tetragonal ThRuSi3 (I4mm) | r2SCAN | bare intraband plasma frequency ħω_p 3.74 eV | minimum unscreened plasma energy over polarizations 3.56 eV | energy of the lowest plasmon mode 17.18 eV | solar-weighted absorptance of an optically thick sample 46 % | T_vis of a 10 nm film 19 % | hyperbolic bandwidth 0.00 eV